Simulation summary

A (112̄0) slab of Fe₃CoNi₃ [No. 160] (slab thickness = 3.7 Å) was studied in PBEsol, where its DOS near EF (about ±0.2 eV) equals 1.191 states/eV per atom, its near-EF spin polarization equals -74.48 % and its maximum site-projected spin moment equals 2.968 μ_B. Within r2SCAN, Sr₂CaIn₂As₄ [No. 12] is found to have an average volume per atom of 29 Å³ per atom. HgZn3Se2Te2 [P3m1] was studied in HSE06, where its calculated max. energy gap near EF equals 0.545 eV and its calculated electronic gap between occupied and empty levels equals 0.545 eV. Ag₂HfCl₆ [No. 162] was studied in rVV10, where its elastic stiffness coefficient c33 equals 26.73 GPa, its elastic stiffness coefficient c44 equals 2.68 GPa and its Poisson's ratio (Hill) equals 0.374. Co₄Pt₅Cu [No. 123] was studied in r2SCAN, where its DOS near EF (about ±0.2 eV) equals 0.699 states/eV per atom, its near-EF spin polarization equals -56.62 % and its maximum site-projected spin moment equals 2.186 μ_B. A (100) slab of V₇Si [No. 139] (slab thickness = 4.2 Å) was studied in HSE06 (remark: doubtful: it includes the strain energy of another functional's geometry), where its specific surface energy equals 2.5 J m⁻². A (112̄0) slab of BaGa₅ [No. 191] (slab thickness = 9.1 Å) was studied in BEEF-vdW (remark: doubtful), where its DOS near EF (about ±0.2 eV) equals 0.486 states/eV per atom. Within rVV10, PtSTe [No. 8] is found to have a DOS near EF (about ±0.4 eV) of 0.301 states/eV per atom, a G_VRH of 25.86 GPa, a Hill-averaged Young's modulus of 64.77 GPa, a Poisson's ratio (Hill) of 0.252, a longitudinal sound speed in the polycrystalline material of 3.103 km s⁻¹ and an isotropic aggregate VS of 1.786 km s⁻¹. Within HSE06, a neutral Hg-on-Cu antisite in AgCuHgSnTe₄ [No. 82] (32-atom supercell) is found to have a calculated electronic gap between occupied and empty levels of 0.000 eV. A Cl substitutional on F in rutile-type NiF₂ (substitution level 1/16) was studied in LDA, where its total magnetic moment per cell equals 0.000 μ_B and its maximum site-projected spin moment equals 1.570 μ_B. Within GFN1-xTB (tight binding), As substituting for Ge (next to 4 Ge) in Ge3Si [Pmm2] (1 in 24) is found to have a calculated electronic gap between occupied and empty levels of 0.000 eV. Within HSE06, ordered Mg₀.₄Zn₀.₆S₀.₈Se₀.₂ [No. 8] is found to have a min. internuclear distance of 2.353 Å.